Computed values

Task: estimate the DFT-PBE result for Al3Ga3In2N8 (space group P-4, no. 81).
Answer: energy of mixing from In5Ga3N8 and Al5Ga3N8 in the P-4 structure 39.33 meV/atom